ordered Ta0.2Nb0.8(001) surface (I4/m), film 8.2 angstroms in thickness; r²SCAN; surface energy γ 2.48 J/m^2
BaFMnP(100) surface (P4/nmm), film 5.9 angstroms in thickness; DFT-LDA (remark: doubtful: it includes the strain energy of another functional's geometry); surface energy γ 0.58 J/m^2
NSnTi2(11-20) surface (R3m), film 7.7 angstroms in thickness; HSE (remark: doubtful: it includes the strain energy of another functional's geometry); surface energy γ 1.48 J/m^2
Mg2O8P2Sr(10-11) surface (P-3), film 7.8 angstroms in thickness; r2SCAN+rVV10; surface energy γ 0.59 J/m^2